First-principles data

crystal & space group & system & method & remark & highest phonon wavenumber at q = 0 (without LO–TO splitting) [1/cm] & experiment \\
\hline
CuGa$_{2}$AsS$_{2}$ & I$\bar{4}$m2 & uniaxial [100] strain of -1% & DFT (r2SCAN) & without LO-TO splitting & 352 & - \\
Hf$_{2}$TaInC & P4/mmm & - & PET-OMat-S (machine-learned potential) & without LO-TO splitting & 685 & - \\
TeBr$_{3}$ & Cm & external pressure of 1 GPa & rVV10 & without LO-TO splitting & 210 & - \\
Ti2ZrS4Se2 & P3m1 & +1% biaxial strain in the (0001) plane & rVV10 & without LO-TO splitting & 332 & - \\
CsPdO6Cl & P312 & - & hybrid DFT (HSE06) & without LO-TO splitting & 776 & - \\
LiRhF$_{6}$ & R$\bar{3}$ & - & DFT (r2SCAN) & without LO-TO splitting & 638 & - \\
K$_{2}$LiIrH$_{6}$ & P$\bar{3}$m1 & - & MACE-MPA-0 (machine-learned potential) & without LO-TO splitting & 1954 & - \\
LuHfSbO6 & P312 & - & DFT (PBEsol) & without LO-TO splitting & 659 & - \\
InTe & R3m & - & r2SCAN+D3(BJ) & without LO-TO splitting & 206 & - \\
CaMgZn$_{2}$In & I$\bar{4}$m2 & - & hybrid DFT (HSE06) & without LO-TO splitting & 225 & - \\
LaAgOSe & P4/nmm & - & r2SCAN+D3(BJ)-ATM & without LO-TO splitting & 440 & - \\
ordered NiSn$_{1.25}$Ge$_{0.75}$ & P$\bar{4}$3m & uniaxial [001] strain of +2.4% & hybrid DFT (HSE06) & without LO-TO splitting & 216 & - \\
tetragonal CHN & I4mm & at 6 GPa & HSE06+D3 & without LO-TO splitting & 3172 & - \\
graphite (carbon) & P6$_{3}$/mmc & uniaxial strain ∥ [1$\bar{1}$00]: +2%, transverse dimensions constant & DFT-LDA & doubtful; without LO-TO splitting & 1576 & unstrained C (hexagonal graphite, P63/mmc): highest zone-centre phonon 1588 cm⁻¹ (298 K, E1u mode, infrared-active, infrared reflectance) \\
Rb$_{2}$NaAgTiTe$_{4}$ & C222 & - & DFT (r2SCAN) & without LO-TO splitting & 281 & - \\
YScIn2N4 & I4/mmm & - & PET-OMat-S+D3(BJ) (machine-learned potential) & without LO-TO splitting & 500 & - \\